## homogeneous gas reaction in which SnCl4 and Si2H6 swap ligands to yield SnHCl3 and SiH3SiH2Cl
CCSD(T)//ωB97X-D3(BJ) results
remark: not checked against measurements
heat of reaction ΔH at 298 K: -12.3 kJ mol⁻¹

## OH-terminated amorphous HfO2 (6.7 OH nm⁻²), reaction O-[C3H9Si]* + HfCp2Me2 → O-Hf(C5H5)2Me* + [C3H9Si]Me (HfCp2Me2 = bis(cyclopentadienyl)dimethylhafnium) at a full inhibitor layer of (dimethylamino)trimethylsilane (bound by SiMe3(NMe2) + H* → SiC3H9* + C2H7N; 2.5 per nm²), less one molecule per cell,, in-plane cell area 1.19 nm²
HSE06-D3(BJ)//r2SCAN+rVV10 results
remark: not checked against measurements; one patch of a glass that a learned potential made
energy of the adsorbed products relative to the separated reactants: -0.06 eV
reaction energy including product desorption, relative to the separated reactants: -1.04 eV

## elementary step Ti(HBr)NBr3* → TiNBr3* + HBr* on TiN(100) with mixed N/Ti termination
r2SCAN+rVV10//rev-vdW-DF2 results
remark: the same calculation in rev-vdW-DF2 missed its lab check; freeing the products takes more than this barrier; only an estimate, as no saddle converged; a reactant or product has no intact minimum
activation barrier relative to the adsorbed reactant: 0.19 eV

## the gas-phase reaction Ir(Me-amd)(C2H4)2 + NH3 → Ir(NH2)(C2H4)2 + HMe-amd, Me-amd: N,N'-dimethylacetamidinato
PBE0-D3(BJ) results
remark: not checked against measurements
heat of reaction at 298 K (ΔH, negative if exothermic): 135.9 kJ mol⁻¹
ΔS_rxn at 298 K and 1 bar: 36 J/(mol K)

## Ga2O3 in the amorphous phase, Ga atom (bonded to 6 O; 3.57 Å from the defect) at interstitial H (charge -1; as a hydroxyl; nearest metals Ga at 2.5 Å, Ga at 2.5 Å, Ga at 2.6 Å, Ga at 2.7 Å and Ga at 2.7 Å)
r2SCAN results
remark: such values missed their lab check; a learned potential made the glass; metals trap two of the electrons, and in HSE06 such forms are almost never as stable as charge +1; includes a lasting rearrangement of the glass
⁷¹Ga quadrupole coupling C_Q (eQV_zz/h): -7.3 MHz
quadrupolar asymmetry parameter η_Q: 0.78

## gas-phase dissociative ionization e⁻ + ZnEt2(PMe3) → ZnEt(PMe3) + C2H5⁺ + 2 e⁻
r2SCAN-D4//ωB97X-D3(BJ) results
remark: not checked against measurements
thermochemical threshold at 0 K: 10.84 eV

## an isolated pair of neutral Se and Os atoms, lowest electronic state found
scalar-relativistic r2SCAN results
energy gap between the two lowest electronic configurations found at 0.45 Å: 0.79 eV
energy gap between the two lowest electronic configurations found at 0.6 Å: 0.94 eV
energy gap between the two lowest electronic configurations found at 0.7 Å: 0.91 eV
energy gap between the two lowest electronic configurations found at 0.8 Å: 0.87 eV
energy gap between the two lowest electronic configurations found at 0.9 Å: 0.84 eV
energy gap between the two lowest electronic configurations found at 1 Å: 0.58 eV

## amorphous In-Zn mixed oxide with a molar In-to-Zn ratio of 1:3, O atom (bonded to 3 In and 1 Zn; 2.47 Å from the defect) at interstitial H (charge -1; as a hydroxyl; nearest metals Zn at 2.4 Å, In at 2.5 Å, Zn at 2.6 Å, In at 2.6 Å and Zn at 2.8 Å)
LAK on r2SCAN geometries results
remark: such values missed their lab check; a learned potential made the glass; metals trap two of the electrons, and in HSE06 such forms are almost never as stable as charge +1; includes a lasting rearrangement of the glass
¹⁷O quadrupolar coupling constant C_Q: 1.10 MHz

## amorphous In-Ga mixed oxide with a molar In-to-Ga ratio of 3:1, O atom (bonded to 2 In and 1 Ga; 2.52 Å from the defect) at an O vacancy holding one H (charge -1; as H on metal; the missing O was bonded to 1 In and 2 Ga; nearest metals Ga at 1.7 Å, Ga at 1.9 Å, In at 2.0 Å, In at 3.2 Å and Ga at 3.2 Å)
LAK on r2SCAN geometries results
remark: such values missed their lab check; a learned potential made the glass; it may ionize in a larger cell; metals trap two of the electrons, and in HSE06 such forms are almost never as stable as charge +1
¹⁷O quadrupolar coupling constant C_Q: 4.72 MHz

## electron-attachment-induced fragmentation of vapor-phase TaHF4 into TaHF3⁻ and neutral F
r2SCAN-D4//ωB97X-D3(BJ) results
remark: not checked against measurements
thermochemical threshold at 0 K: 5.16 eV

## bare (110) face of molybdenum, inhibitor layer of (dimethylamino)trimethylsilane (bound by SiMe3(NMe2) → SiC5H14N* + ½ H2), 0.7 molecules per nm² in a 1.54 nm² surface cell
r2SCAN+rVV10 results
work function (WF): 3.80 eV

## methylated amorphous SiO2 (a model of SiOCH), with 2.8 Si-CH3 and 1.4 OH per nm², reaction Hacac → acac* + H* (by O-H scission, opening one of the surface's Si-O bonds; Hacac = acetylacetone (enol)), 1.45 nm² cell
r2SCAN+rVV10 results
remark: not checked against measurements; one patch of a glass that a learned potential made; the slab may have a lower form
energy of the adsorbed products relative to the separated reactants: -1.02 eV

## CHC* → CH* + C* on I-precovered Rh(111) (4.0 I/nm²), slab cell with a surface area of 1.01 nm²
harmonic transition-state theory on rev-vdW-DF2 results
remark: this method missed its lab check on clean surfaces' barriers; the saddle has no imaginary mode on a rigid slab; the barrier may be too low, as DFT didn't follow the whole path
base-10 logarithm of the forward reaction rate constant in s⁻¹ at 200 °C: 5.2
base-10 logarithm of the forward reaction rate constant in s⁻¹ at 300 °C: 6.6
base-10 logarithm of the forward reaction rate constant in s⁻¹ at 400 °C: 7.6
common logarithm of the rate constant of the back reaction in s⁻¹ per site, at 300 °C and unit coverages: 3.0

## (01-12) surface of α-AlF3 at its hexacoordinate site, ligand transfer F* + SiCl4 → Cl* + SiFCl3, which hands Cl to a top Al atom (originally bonded to 6 F; already with 2 Cl in place of as many F), 1.92 nm² slab cell
r2SCAN+rVV10 results
remark: the saddle covers only part of the step
net Bader charge on the reacting F atom at the saddle point: -0.90 e
net Bader charge on the reacting Si atom at the saddle point: 3.03 e
net Bader charge on the reacting Cl atom at the saddle point: -0.74 e

## amorphous InGaZnO4 capped with amorphous HfO2, Ga atom (bonded to 4 O at 1.82 to 1.88 Å; 2.7 Å from the defect's centre; 5.8 Å into the amorphous InGaZnO4 from the interface) at an O vacancy (charge +2; 6.5 Å into the amorphous InGaZnO4 from the interface) in a stack
HSE06 ΔSCF results
remark: atoms' shifts narrowly missed their lab check; one small model of the interface
E_B − ⟨E_B⟩ for Ga 2p (average taken inside the amorphous InGaZnO4 without the defect): 0.86 eV

## reaction [Zn(NO3)(H2O)5]⁺ ⇌ [Zn(NO3)(OH)(H2O)3] + H2O + H⁺ in aqueous solution, ligand, in any protonation state: nitrate
ωB97M-V/SMD//B3LYP-D4 with no outer waters and a literature proton hydration energy results
remark: this method missed its lab check; the method's mean absolute error on like measurements is 4.1 log units
acid ionization constant (pK_a) at 25 °C: 6.4
standard reaction free energy ΔG° at 25 °C: 36.7 kJ mol⁻¹

## amorphous mixed oxide of indium, gallium and zinc in the atomic proportions 4:1:1, Zn atom (bonded to 4 O; to 5 O without the defect; 3.49 Å from the defect) at interstitial H (charge -1; as H on metal; nearest metals In at 1.8 Å, In at 2.5 Å, In at 2.9 Å, Zn at 3.3 Å and Zn at 3.5 Å)
r2SCAN results
remark: not checked against measurements; a learned potential made the glass; usually not the lowest form at this charge; includes a lasting rearrangement of the glass; without the cell's charged background, about 0.2 eV higher per unit of positive charge; with the core hole its sign may differ
Zn 1s XPS binding energy shift (initial-state approximation) referenced to the mean of all Zn sites in the defect-free film: 0.13 eV
initial-state Zn 1s core-level binding energy shift relative to the same atom in the defect-free structure: -0.39 eV

## Ir(111)/w-AlN(0001)/Ir(111) capacitor in short circuit, idealized single-domain stack with sharp interfaces, film of 8 cation planes, its in-plane lattice imposed on cubic close-packed Ir
self-consistent HSE06 on r2SCAN+rVV10 geometries results
remark: not checked against measurements; a hybrid is unreliable in the metal
out-of-plane electric field in the film (negative when opposite to the polarization): 1.1 MV/cm

## amorphous In-Ga-Zn oxide (In:Ga:Zn = 1:1:4), Ga atom (bonded to 4 O; 2.48 Å from the defect) at interstitial H (charge -1; as a hydroxyl; nearest metals Zn at 2.4 Å, Zn at 2.5 Å, Ga at 2.5 Å, Ga at 2.8 Å and In at 3.2 Å)
r2SCAN results
remark: not checked against measurements; a learned potential made the glass; it may ionize in a larger cell; metals trap two of the electrons, and in HSE06 such forms are almost never as stable as charge +1; includes a lasting rearrangement of the glass; without the cell's charged background, about 0.2 eV higher per unit of positive charge; with the core hole its sign may differ
Ga 1s XPS binding energy shift (initial-state approximation) referenced to the mean of all Ga sites in the defect-free film: -0.05 eV
initial-state Ga 1s core-level binding energy shift relative to the same atom in the defect-free structure: -0.39 eV

## CCHCH2CCCHCHC* dissociation into CCH2CHC* and CCHCHC* on Ru(0001) with 2.0 preadsorbed CN per nm², slab cell with a surface area of 1.02 nm²
RPBE//rev-vdW-DF2 results
remark: not checked against measurements; close to its periodic image, so may depend on the cell's size
reaction energy E_rxn, non-interacting separate adsorbates: -0.52 eV

## OH-terminated amorphous Al2O3 (7.2 OH nm⁻²), MoCl5 adsorbed on a full inhibitor layer of butyl(dimethylamino)dimethylsilane (bound by SiMe2(nBu)(NMe2) + H* → SiC6H15* + C2H7N; 2.7 per nm²), in-plane cell area 1.11 nm²
r2SCAN+rVV10 results
remark: one patch of a glass that a learned potential made; the slab has a lower form
d(Cl_mol···H_inh), shortest: 2.78 Å
precursor Mo height relative to the top of the undisturbed layer (highest heavy atom): -0.1 Å
sum of the Bader net atomic charges over the adsorbed molecule: -0.05 e

## amorphous In-Ga-Zn oxide (In:Ga:Zn = 3:1:2), Zn atom (bonded to 5 O at 1.89 to 2.40 Å), defect-free, quenched sample 2
HSE06 on r2SCAN geometries results
remark: such values missed their lab check; a learned potential made the glass
C_Q(⁶⁷Zn): -28.2 MHz

## amorphous InGaZnO4 generated with a cooling rate of 270 K/ps, O atom (neighbours Ga at 1.83 Å (which has 4 O), Ga at 1.86 Å (3 O), Zn at 1.97 Å (4 O); 3.02 Å from the defect) at an O vacancy (charge 0; the missing O was bonded to 1 In, 1 Ga and 1 Zn; nearest metals Zn at 1.3 Å, Ga at 2.0 Å, In at 2.4 Å, Ga at 3.2 Å and Ga at 3.5 Å)
r2SCAN with a full core hole results
remark: such values missed their lab check; a learned potential made the glass
O K-edge onset energy relative to that of the same atom in the defect-free cell: -0.26 eV
O K-edge XANES centroid shift (same atom, with defect minus without): 0.12 eV

## gaseous ZrCl4(PMe3)⁻, doublet, anion of: tetrachloro(trimethylphosphine)zirconium
ωB97X-D3(BJ) results
center-to-ligand d_min(Zr–Cl): 2.454 Å
maximum centre-to-ligand Zr–Cl distance: 2.474 Å
Zr–P interatomic distance: 2.671 Å
smallest chlorine–zirconium–chlorine angle: 94 degrees
θ_max(Cl–Zr–Cl): 131 degrees
smallest Cl–Zr–P bond angle: 78 degrees